Simulation summary

[r2SCAN on r2SCAN+rVV10 geometries] hydroxylated anatase TiO2(001), with 4.7 terminal OH per nm², surface Ti atom (bonded to 5 O, and to N of the adsorbate; 1.5 Å below the adsorbate-free surface's top heavy atom; one of 2 alike) beside intact adsorbed Hf(NMe2)4, coverage 0.78 per nm² (remark: the real surface's full reconstruction is left out; at best metastable, as a reacted form is lower): Bader atomic charge q(Ti) in the electronic ground state = 2.29 e, full span of initial-state Ti 2p3/2 XPS shifts within the set of like atoms (highest − lowest) = 0.19 eV